DFT results

We ran DFT (PBEsol) on SiC (F-43m) (in shear on (111) along [1-10], other stresses relaxed) and found that its true shear stress (at 21% shear strain) is 24.7 GPa, its true shear stress (at 24.5% shear strain) is 26.8 GPa, its true shear stress (at 28% shear strain) is 28.2 GPa, its true shear stress (at 31.5% shear strain) is 29.2 GPa, its true shear stress (at 35% shear strain) is 29.3 GPa and its true shear stress (at 38.5% shear strain) is 28.4 GPa.

When aluminum nitride (AlN) (P6_3mc, hexagonal) (WZ, (10-10)[-12-10] shear loading, other σ_ij = 0) is calculated with DFT (PBEsol), the true shear stress (at 1.4% shear strain) is 1.70 GPa, the true shear stress (at 3.5% shear strain) is 4.20 GPa, the true shear stress (at 7% shear strain) is 8.16 GPa, the true shear stress (at 10.5% shear strain) is 11.5 GPa, the true shear stress (at 14% shear strain) is 14.2 GPa and the true shear stress (at 17.5% shear strain) is 16.0 GPa.

When TaN (P-6m2) (WC-type structure, in shear on (11-22) along [11-2-3], other stresses relaxed) is calculated with DFT (PBEsol), the true shear stress (at 21% shear strain) is 48.0 GPa, the true shear stress (at 24.5% shear strain) is 50.6 GPa, the true shear stress (at 28% shear strain) is 49.6 GPa and the true shear stress (at 31.5% shear strain) is 37.7 GPa.

We ran RPBE on Si (Fd-3m) (in shear on (110) along [1-10], other stresses relaxed) and found that its true shear stress (at 21% shear strain) is 7.97 GPa, its true shear stress (at 24.5% shear strain) is 8.47 GPa, its true shear stress (at 28% shear strain) is 8.71 GPa, its true shear stress (at 31.5% shear strain) is 8.79 GPa, its true shear stress (at 35% shear strain) is 8.64 GPa and its true shear stress (at 38.5% shear strain) is 8.32 GPa.

When silver (Ag) (Fm-3m, cubic) (pure shear stress on the (001) plane in the [100] direction) is calculated with DFT (r2SCAN), the true shear stress (at 1.4% shear strain) is 0.58 GPa, the true shear stress (at 3.5% shear strain) is 1.44 GPa, the true shear stress (at 7% shear strain) is 2.61 GPa, the true shear stress (at 8.8% shear strain) is 2.93 GPa, the true shear stress (at 10.5% shear strain) is 3.11 GPa and the true shear stress (at 11.4% shear strain) is 3.08 GPa.

We ran DFT (PBEsol) on zinc oxide (ZnO) (P6_3mc, hexagonal) (WZ, (10-11)[-12-10] shear loading, other σ_ij = 0) and found that its true shear stress (at 21% shear strain) is 7.06 GPa, its true shear stress (at 24.5% shear strain) is 7.77 GPa, its true shear stress (at 26.9% shear strain) is 7.94 GPa, its true shear stress (at 28% shear strain) is 7.92 GPa, its true shear stress (at 28.9% shear strain) is 7.84 GPa and its true shear stress (at 29.8% shear strain) is 7.61 GPa.

When scandium trialuminide (Al3Sc) (Pm-3m, cubic) (L12 structure, in shear on (111) along [11-2], other stresses relaxed) is calculated with DFT (r2SCAN), the true shear stress (at 1.4% shear strain) is 1.17 GPa, the true shear stress (at 3.5% shear strain) is 2.80 GPa, the true shear stress (at 7% shear strain) is 5.02 GPa, the true shear stress (at 10.5% shear strain) is 6.36 GPa, the true shear stress (at 14% shear strain) is 6.66 GPa and the true shear stress (at 17.5% shear strain) is 7.09 GPa.

When indium phosphide (InP) (F-43m, cubic) (pure shear stress on the (001) plane in the [110] direction) is calculated with DFT (PBEsol), the true shear stress (at 21% shear strain) is 7.70 GPa, the true shear stress (at 24.5% shear strain) is 8.39 GPa, the true shear stress (at 28% shear strain) is 8.89 GPa, the true shear stress (at 30.2% shear strain) is 8.96 GPa, the true shear stress (at 31.5% shear strain) is 8.95 GPa and the true shear stress (at 33.2% shear strain) is 8.78 GPa.

When aluminum (Al) (Fm-3m, cubic) (pure shear stress on the (110) plane in the [001] direction) is calculated with DFT (PBEsol), the true shear stress (at 1.4% shear strain) is 0.52 GPa, the true shear stress (at 3.5% shear strain) is 1.29 GPa, the true shear stress (at 7% shear strain) is 2.56 GPa, the true shear stress (at 10.5% shear strain) is 3.86 GPa, the true shear stress (at 14% shear strain) is 5.06 GPa and the true shear stress (at 17.5% shear strain) is 6.21 GPa.

When an ordered alloy formed by replacing 1 out of every 8 Ga atoms with Cd in gallium nitride (GaN) (P6_3mc, hexagonal) (wurtzite phase, neutral Ga7CdN8 cell with P3m1 symmetry, sheared on the (10-10) plane in the [-12-10] direction, all other stresses relaxed to zero) is calculated with DFT (PBEsol), the true shear stress (at 1.4% shear strain) is 1.05 GPa, the true shear stress (at 3.5% shear strain) is 2.62 GPa, the true shear stress (at 7% shear strain) is 5.20 GPa, the true shear stress (at 10.5% shear strain) is 7.72 GPa, the true shear stress (at 14% shear strain) is 10.1 GPa and the true shear stress (at 17.5% shear strain) is 12.2 GPa.

When MgO (Fm-3m) (in shear on (111) along [11-2], other stresses relaxed) is calculated with RPBE (remark: past the first instability in r2SCAN), the true shear stress (at 21% shear strain) is 17.8 GPa, the true shear stress (at 24.5% shear strain) is 19.5 GPa, the true shear stress (at 28% shear strain) is 20.8 GPa, the true shear stress (at 31.5% shear strain) is 21.8 GPa, the true shear stress (at 35% shear strain) is 22.3 GPa and the true shear stress (at 38.5% shear strain) is 22.5 GPa.

We ran DFT (r2SCAN) on WC (P-6m2) (WC-type structure, in shear on (10-10) along [-12-10], other stresses relaxed) and found that its true shear stress (at 1.4% shear strain) is 3.45 GPa, its true shear stress (at 3.5% shear strain) is 8.70 GPa, its true shear stress (at 7% shear strain) is 17.0 GPa, its true shear stress (at 10.5% shear strain) is 25.1 GPa, its true shear stress (at 14% shear strain) is 32.1 GPa and its true shear stress (at 17.5% shear strain) is 37.5 GPa.

When an ordered alloy with Sb on 1 of 8 As sites in GaAs (F-43m) (neutral Ga8As7Sb cell of symmetry F-43m, in shear on (111) along [11-2], other stresses relaxed) is calculated with DFT (r2SCAN), the true shear stress (at 1.4% shear strain) is 0.51 GPa, the true shear stress (at 3.5% shear strain) is 1.24 GPa, the true shear stress (at 7% shear strain) is 2.32 GPa, the true shear stress (at 10.5% shear strain) is 3.26 GPa, the true shear stress (at 14% shear strain) is 4.04 GPa and the true shear stress (at 17.5% shear strain) is 4.68 GPa.

We ran DFT (PBEsol) on lanthanum oxide (La2O3) (P-3m1, trigonal) (A-type structure, in shear on (10-11) along [-12-10], other stresses relaxed) (remark: the indices depend on the axes' setting, which may be turned 180° about c from the usual one) and found that its true shear stress (at 21% shear strain) is 4.24 GPa, its true shear stress (at 24.5% shear strain) is 4.52 GPa, its true shear stress (at 28% shear strain) is 4.60 GPa, its true shear stress (at 31.5% shear strain) is 4.51 GPa and its true shear stress (at 35% shear strain) is 4.23 GPa.

We ran DFT (PBEsol) on Ir (Fm-3m) (in shear on (111) along [-1-12], other stresses relaxed) and found that its true shear stress (at 1.4% shear strain) is 3.09 GPa, its true shear stress (at 3.5% shear strain) is 7.83 GPa, its true shear stress (at 7% shear strain) is 15.6 GPa, its true shear stress (at 10.5% shear strain) is 22.6 GPa and its true shear stress (at 14% shear strain) is 28.1 GPa.

When Nb (Im-3m) (in shear on (123) along [11-1], other stresses relaxed) is calculated with DFT (PBEsol), the true shear stress (at 1.4% shear strain) is 0.52 GPa, the true shear stress (at 3.5% shear strain) is 1.05 GPa, the true shear stress (at 5.2% shear strain) is 1.58 GPa, the true shear stress (at 7% shear strain) is 2.29 GPa, the true shear stress (at 10.5% shear strain) is 3.81 GPa and the true shear stress (at 14% shear strain) is 5.62 GPa.